First-principles data

With r²SCAN-D4/SMD//B3LYP-D4, we obtain for the formation of Hf(NH<sub>2</sub>)<sub>4</sub> and Hf(OH)(NH<sub>2</sub>)<sub>3</sub> from H<sub>2</sub>O and Hf(NH<sub>2</sub>)<sub>3</sub>(NHHf(NH<sub>2</sub>)<sub>3</sub>) in an aqueous medium (1 M undissociated species in pure water, implicit solvent only) (remark: checked against only a few measurements) a Gibbs energy of reaction at 25 °C of -62.8 kJ/mol.